First-principles data

SCAN predicts that Ba2AsVN4 in P4mm has an electronic density of states near the Fermi level (within about 0.2 eV) of 0.174 states/eV per atom. GGA-PBEsol gives HfPd2In in P4/mmm (+1.5% uniaxial strain along [100], other dimensions held) an electronic density of states near the Fermi level (within about 0.2 eV) of 0.512 states/eV per atom, a ⟨vF⟩ of 4.037 10⁵ m/s, a strain energy of 2.302 meV atom⁻¹ and a uniaxial stress (tension positive) of 2.619 GPa.